Computed values

With DFT-PBEsol, we obtain for LaTiGe (P4/nmm) a near-Fermi-level density of states (DOS, window half-width ≈ 0.2 eV) of 1.258 states/eV per atom, a spin polarisation near the Fermi level of -3.22 % and a maximum local spin moment of 0.113 μB. Calculations on BiAlO3 (P63/mmc) with SevenNet-l3i5 (machine-learned potential) yield a cell volume per atom of 13 A^3/atom. Calculations on TaMoW2 (Pmmm) with DFT-PBEsol (remark: without LO-TO splitting) yield a maximum zone-center phonon frequency (no LO-TO splitting) of 256 1/cm. Calculations on YCo6Ge6 (P6/mmm) with DFT-PBEsol yield a heat of formation of -0.3 eV per atom.